Simulation summary

formula; symmetry; case; theory; calculated band gap [eV]; experiment
trigonal Ni2TeSe3S3; P31m; (1+1) SL; TASK; 0.0; -
CrSCl; -; 2D form, two monolayers stacked with a 180° twist, chlorine above chlorine; HISS; 2.8; -
hexagonal Ba2Cu2BiAs; P-6m2; (1+1) SL; HSE03; 0.0; -
hexagonal PbTe; P63/mmc; -; TASK; 1.0; PbTe (phase not stated): band gap = 0.29 eV (300 K, thermal band gap)